Formula, System, Theory, Remark, Result
a 4-atom Bi cluster on bare α-Al2O3(0001), "lowest form found, unreacted with the surface", DFT-PBEsol, the same calculation in r2SCAN+rVV10 missed its lab check, energy per atom to break the cluster up completely into isolated adatoms on the surface 1.63 eV; energy required to detach a single atom from the cluster onto the bare surface as an isolated adatom 2.34 eV; Eb/n relative to isolated gas-phase atoms (positive = bound) 2.63 eV; fragmentation energy into adsorbed clusters of 2 and 2 atoms 2.11 eV
antiparallel bilayer of boron phosphide on MoS2 in AbA Cb stacking, "site letters run upward, cations lowercase and anions uppercase, layers constrained to equal in-plane lattice constants", RPA@PBEsol on r²SCAN+rVV10 geometries, "not checked against measurements; sensitive to the layer spacing, which this method didn't relax", energy relative to AbA Ba stacking -25.04 meV per unit cell
trigonal yttrium oxyfluoride, point defect Si_O, G0W0 from r²SCAN + r²SCAN relaxation energies, the host's gap may be too narrow; the carriers probably lie mostly on the host's atoms; not converged with the cell's size; not checked against measurements, (-1/-2) double acceptor level above the valence band 5.44 eV
In-As bond breaking by HBr(aq) in InAs modeled as an InCl2(H2O)-AsH2 cluster, "microsolvated by 3 additional H2O, c(preassociated etchant) = 1 mol/L, entering ligand first adds to the metal center", ωB97M-V/C-PCM//B3LYP-D4, "this method missed its lab check; the metal has fewer neighbors than in many solids, so may react far more easily than its film; the metal may hold too few waters; ωB97M-V's barriers on metals are below measured ones", Δ‡G at 25 °C (greatest increase from the reactants or any preceding local minimum) 56.0 kJ mol⁻¹; log10 of the Eyring rate constant per bond (s⁻¹) at 25 °C and 1 M preassociated etchant 3.0
an adlayer of NH3 on Pt(111), 1.29 nm² cell, harmonic free energies on RPBE//rev-vdW-DF2, "rough, and ignores reactions", "θeq(200 °C, 10 Pa NH3) 0.0 per nm²; θeq(300 °C, 10 Pa NH3) 0.0 per nm²; θeq(400 °C, 10 Pa NH3) 0.0 per nm²"
an NbOI2-type monolayer of NbOCl2, "at +2% biaxial strain, uniform polarization reversal at fixed lattice", r²SCAN+rVV10, not checked against measurements, switching barrier 79.43 meV per 8-atom cell
an extra Cu atom in organosilicate glass (SiCOH) with one methyl group to three Si, "charge +2, Fermi level at mid-gap, mean over cells' lowest sites", DFT-r2SCAN, not checked against measurements; the glass is a bond-switching model, heat of solution relative to bulk Cu 5.47 eV; incorporation energy relative to an isolated Cu atom 1.57 eV
"amorphous mixed oxide of indium, gallium and zinc in the atomic proportions 10:1:1", "In atom (bonded to 6 O; 3.60 Å from the defect) at an O vacancy holding one H (charge -1; as H on metal; the missing O was bonded to 2 In and 1 Ga; nearest metals Ga at 2.0 Å, In at 2.7 Å, In at 3.0 Å, In at 3.1 Å and In at 3.4 Å)", HSE06 on r²SCAN geometries, "such values missed their lab check, which had only other elements; a learned potential made the glass; it may ionize in a larger cell; metals trap two of the electrons, and in HSE06 such forms are almost never as stable as charge +1; includes a lasting rearrangement of the glass", C_Q(¹¹⁵In) -219 MHz
Σ51 (117)[1-10] symmetric tilt grain boundary in diamond-cubic Si, -, DFT-r2SCAN, not checked against measurements; may depend on the cell's size, grain boundary energy per unit area 0.630 J/m²; BFV (boundary free volume per unit area) 0.30 Å
amorphous InGaZnO4 (cooled at 270 K/ps), "O atom (bonded to 2 Ga and 1 Zn; 3.18 Å from the defect) at interstitial H (charge -1; as H on metal; nearest metals Ga at 1.6 Å, Zn at 2.3 Å, Zn at 2.5 Å, In at 3.1 Å and Ga at 3.1 Å)", DFT-r2SCAN, "not checked against measurements; a learned potential made the glass; usually not the lowest form at this charge; without the cell's charged background, about 0.2 eV higher per unit of positive charge; with the core hole its sign may differ", "O 1s XPS binding energy shift (initial-state approximation) referenced to the mean of all O sites in the defect-free film -0.01 eV; ΔEB(O 1s, initial state) with respect to the same site in the defect-free cell -0.10 eV"
gas-phase ion-pair formation e⁻ + InH(NMe2) → InH⁺ + NMe2⁻ + e⁻, -, ωB97M-V//ωB97X-D3(BJ), not checked against measurements, thermodynamic threshold energy at 0 K 8.60 eV
amorphous Si3N4 with 4.3 NH2 and 4.3 NH per nm², "reaction N-H* + APTES → N-Si(OEt)2(C3H8N)* + EtOH (APTES = (3-aminopropyl)triethoxysilane), 1.16 nm² cell, gas at 10 Pa", transition-state theory on HSE06-D3(BJ)//r²SCAN+rVV10, r2SCAN+rVV10 missed its lab check on sticking probabilities; a higher saddle may lie on the way; crowded by its periodic images; its edge-sharing tetrahedra may be unusually reactive; one patch of a glass that a learned potential made; the slab has a lower form; with estimated vibrations, "log10 of the net rate per site in s⁻¹ at 150 °C, for this reaction in the absence of competing ones -4.8; log10 of the net rate per site in s⁻¹ at 250 °C, for this reaction in the absence of competing ones -4.6; log10 of the net rate per site in s⁻¹ at 350 °C, for this reaction in the absence of competing ones -4.6; log10 of the net rate per site in s⁻¹ at 450 °C, for this reaction in the absence of competing ones -4.6"
MoOI* → MoI* + O* on Mo(111), -, optB88-vdW//rev-vdW-DF2, this method puts whole depositions too far uphill, "reaction energy relative to isolated adsorbed species, without coadsorbate interactions 0.26 eV"
gadolinium-doped wurtzite Ga0.75Sc0.25N (16.7% of cation sites), "relaxed lattice parameters and positions (zero stress), one Ga28Sc12Gd8N48 SQS, no configurational averaging", DFT-PBEsol, not checked against measurements, static k value perpendicular to the c-axis at fixed strain 12.29; static dielectric constant along c at fixed strain 16.36
"amorphous mixed oxide of indium, gallium and zinc in the atomic proportions 2:1:1", "In atom (bonded to 6 O at 2.07 to 2.31 Å), pristine, quenched model 3", LAK on r²SCAN geometries, "such values missed their lab check, which had only other elements; a learned potential made the glass", C_Q(¹¹⁵In) -216 MHz
clean W(110) surface, "reaction [C5H14NSi]* + Mo(MeCp)(CO)2(NO) → MeCp* + [C5H14NSi]Mo(CO)2(NO)* (Mo(MeCp)(CO)2(NO) = dicarbonyl(methylcyclopentadienyl)(nitrosyl)molybdenum) at a full inhibitor layer of (dimethylamino)trimethylsilane (bound by SiMe3(NMe2) → SiC5H14N* + ½ H2; 2.0 per nm²), cell footprint 1.48 nm², gas pressure set to 10 Pa", transition-state theory on rev-vdW-DF2//r²SCAN+rVV10, "not checked against measurements; from a constrained structure, not a true saddle; with estimated vibrations", decadic logarithm of the rate coefficient in s⁻¹ for reaction out of the adsorbed state at 250 °C -23.7